Simulation summary

1. TaTiWMo (Pmmn), +3% uniaxial strain along [100]: PBEsol theoretical VBM–CBM gap 0.00 eV
2. TaMo3N4 (No. 166), at 3 GPa: PBEsol average DOS within approximately ±0.2 eV of the Fermi level 0.651 states/eV per atom
3. HfTaSi (Ima2): PET-OMAD-S (machine-learned potential) VRH shear modulus G 94.22 GPa, E_Hill 236.5 GPa, Hill-averaged Poisson ratio 0.255, longitudinal sound speed in the polycrystalline material 4.750 km/s, transverse wave speed cT in a polycrystalline solid 2.725 km/s, ΘD (elastic) 351.1 K
4. Zn2SSe (No. 115): PBE+D4 VRH shear modulus G 29.99 GPa, E_Hill 78.76 GPa, second-order elastic constant C11 118.5 GPa, second-order elastic constant C12 33.88 GPa, second-order elastic constant C13 57.77 GPa
5. PdAg3Au2Sn2 (No. 6): vdW-DF-cx theoretical VBM–CBM gap 0.00 eV
6. SrAl4 (No. 139), +1.6% biaxial strain in the (100) plane: PBEsol average DOS within approximately ±0.2 eV of the Fermi level 0.282 states/eV per atom, E_strained − E_unstrained 3.395 meV per atom, ⟨σ∥⟩ (tension positive) 1.583 GPa
7. Ca2ZnGe3H2 (Pm), +0.8% biaxial strain in the (100) plane: PET-OMat-S (machine-learned potential) volume 17.9 Å³ per atom
8. Ti2V2Si3Ge (Pmmm): PET-OMat-S (machine-learned potential) formation energy from the elements -0.37 eV per atom
9. CHfSiO6 (No. 1): SCAN electron band mass 1.92 m0
10. BaCdBiF (P4/nmm), +1% uniaxial strain along [001]: PBE (remark: without LO-TO splitting) ω_max(Γ) 196 cm-1
11. C3Si5 (No. 160): PBE average DOS within approximately ±0.2 eV of the Fermi level 0.199 states/eV per atom
12. NiPd (No. 164): PBE unit-cell edge length a 2.693 Å, cell parameter along the c axis 8.521 Å, ρ_calc 10.24 g/cm³, mean nearest-neighbour distance 2.536 Å, shortest Pd–neighbor distance in the first coordination shell 2.637 Å, distance from Pd to its farthest first-shell neighbor 2.850 Å
13. SnGeSi2S8 (No. 47): MACE-MPA-0 (machine-learned potential) formation energy from the elements -0.14 eV per atom
14. SbGaAs2 (P-4m2): PBE (remark: without LO-TO splitting) ω_max(Γ) 203 cm-1
15. orthorhombic BaH2, +2.4% uniaxial strain along [100], other dimensions held: CHGNet 0.3.0+D3(BJ) (machine-learned potential) E_strained − E_unstrained 1.004 meV per atom, σ_uniaxial (tensile > 0) 0.519 GPa
16. SrSi2-type BaSi2: WC theoretical VBM–CBM gap 0.00 eV [experiment: BaSi2 (orthorhombic): band gap 1.3 eV (polycrystal, resistivity vs temperature)]